First-principles data

- TiCr2 contact to diamond(100): r2SCAN with HSE06 band edges (remark: this method failed its lab check) n-type Schottky barrier height 3.52 eV, p-type Schottky barrier height 1.78 eV
- Zr2Cu contact to N-terminated diamond(100): DFT-r2SCAN areal energy density of the interface 1.28 J/m^2
- Fm-3m Co2MnAl(110)/P-43m Cu3TaS4(110): r2SCAN+rVV10 shortest distance across the interface 2.08 Å, interfacial dipole shift -0.97 eV
- R-3c LaAlO3(01-12) on R-3m Bi2Te3(0001): r2SCAN+rVV10 shortest distance across the interface 2.05 Å
- Ia-3 Y2O3(110)/Fm-3m SnTe(110): r2SCAN+rVV10 separation work 0.79 J/m^2, shortest distance across the interface 2.10 Å, interfacial dipole shift -1.83 eV
- I4/mmm WSi2(101)/F-43m ZrCoBi(110): r2SCAN+rVV10 (remark: this method failed a lab check: work of separation) separation work 2.91 J/m^2
- β-Ga2O3/β-Al0.5In0.25Ga1.25O3 on a (001) β-Ga2O3 substrate: a dielectric-dependent hybrid + spin-orbit coupling (remark: this method failed a lab check: barrier for holes) valence-band edge of β-Ga2O3 above that of β-Al0.5In0.25Ga1.25O3 -0.067 eV
- HfSi on Si(111), with segregated Ca: r2SCAN with HSE06 band edges (remark: this method failed its lab check) n-type Schottky barrier height 0.44 eV, p-type Schottky barrier height 0.68 eV
- P-3c1 Mg4Nb2O9(0001)/Pnma Cs2S(001): r2SCAN+rVV10 separation work 1.23 J/m^2, shortest distance across the interface 2.34 Å, interfacial dipole shift 0.70 eV
- NbH2 on 6H-SiC(0001): r2SCAN with HSE06 band edges (remark: this method failed its lab check) n-type Schottky barrier height 0.47 eV, p-type Schottky barrier height 2.44 eV
- Y contact to GaP(100): DFT-r2SCAN areal energy density of the interface -3.40 J/m^2
- Ti3Ga contact to SiGe(100): r2SCAN with HSE06 band edges (remark: this method failed its lab check) n-type Schottky barrier height 0.60 eV, p-type Schottky barrier height 0.44 eV
- As_Si substitutional impurity at the NiSi(101)∥Si(111) interface, 1.95×10¹⁴ per cm²: DFT-r2SCAN (remark: a lone dopant may differ; an idealized interface; this method failed its lab check) electron Schottky barrier height 0.45 eV, p-type Schottky barrier height 0.33 eV
- Sc5Sn3 contact to AlN(0001): DFT-r2SCAN areal energy density of the interface 1.32 J/m^2
- R-3m GeSb2Te4(0001) deposited on P42/nmc ZrO2(101): r2SCAN+rVV10 with HSE06 band edges valence-band edge of GeSb2Te4 above that of ZrO2 3.54 eV
- Fd-3m LaRh2(110) on R-3m NaHF2(11-20): r2SCAN+rVV10 with HSE06 band edges (remark: this method failed a lab check: a barrier's change between two metals on one substrate) n-type Schottky barrier height 1.57 eV, p-type Schottky barrier height 7.84 eV
- Pm-3m CuAu3(111) on R-3m Th3N4(0001): r2SCAN+rVV10 with HSE06 band edges (remark: this method failed a lab check: a barrier's change between two metals on one substrate) n-type Schottky barrier height 1.26 eV, p-type Schottky barrier height 0.98 eV
- YGa contact to ZnTe(001): DFT-r2SCAN areal energy density of the interface -1.53 J/m^2
- Fd-3m Si(110) deposited on F-43m BeTe(110): r2SCAN+rVV10 valence-band edge of Si above that of BeTe 0.20 eV
- ScIr2 contact to c-BN(110): DFT-r2SCAN areal energy density of the interface 3.61 J/m^2
- P4mm BaTiO3(110) (distorted by relaxation)/ML MoS2: r2SCAN+rVV10 (remark: an idealized interface; this method failed its lab check) ion-clamped inverse interfacial capacitance Ci⁻¹ 11.1 m²/F, additional equivalent oxide thickness (EOT) with clamped ions 3.8 Å
- PbTiO3/KxNa1−xNbO3 (x = 0.5) on a (001) KNbO3 substrate: a dielectric-dependent hybrid + spin-orbit coupling (remark: this method failed a lab check: barrier for electrons) conduction-band edge of K0.5Na0.5NbO3 above that of PbTiO3 -0.403 eV
- PtBi contact to Si(100): DFT-r2SCAN areal energy density of the interface 0.01 J/m^2
- F-43m ZnSe(110) deposited on I-42d ZnSnAs2(110): r2SCAN+rVV10 (remark: not checked against measurements) valence-band edge of ZnSe above that of ZnSnAs2 -0.85 eV, conduction-band edge of ZnSe above that of ZnSnAs2 0.65 eV
- PtSi(110)//Si0.5Ge0.5(111) interface, Zr on Pt site, 1.25×10¹⁴ per cm²: DFT-r2SCAN (remark: another sort of site lies lower; the Fermi level reaches a band edge; an idealized interface; this method failed its lab check) change in electron barrier height upon doping -0.02 eV
- Pmc21 AlInN2(110) [wurtzite (10-10)] deposited on Fmmm Cs2P3(111): r2SCAN+rVV10 with HSE06 band edges valence-band edge of AlInN2 above that of Cs2P3 -1.38 eV, conduction-band edge of AlInN2 above that of Cs2P3 -0.26 eV
- a-Si0.7Nd0.3O1.85/GaN: dielectric-dependent PBE0 (remark: a learned potential made the glass; 4f levels left out) calculated Eg (insulator) 7.793 eV
- I-4 ZnAl2Se4(100) deposited on R3m MoS2(0001): r2SCAN+rVV10 with HSE06 band edges valence-band edge of ZnAl2Se4 above that of MoS2 -1.65 eV, conduction-band edge of ZnAl2Se4 above that of MoS2 0.17 eV
- Sc2Sb on c-BN(001): DFT-r2SCAN areal energy density of the interface 0.80 J/m^2
- the interface of In0.25Ga0.75As on GaAs(001): DFT-HSE06 valence-band edge of In0.25Ga0.75As above that of GaAs 0.12 eV, conduction-band edge of In0.25Ga0.75As above that of GaAs -0.25 eV
- a-Y0.9Si0.1O1.55/GaSb: DFT-r2SCAN (remark: a learned potential made the glass; this method failed its lab check) density ρ of the insulating film 4.807 g/cc, ε∞ of the gate dielectric 3.648
- NiBi2 on Si(110): DFT-r2SCAN areal energy density of the interface -0.12 J/m^2